{"formula": "tetragonal RbLiCoSe2", "sg": "I-4m2", "xc": "PBEsol+SOC", "remark": "not the ground state", "magnetic moment per atom [μ_B/atom]": 0.5}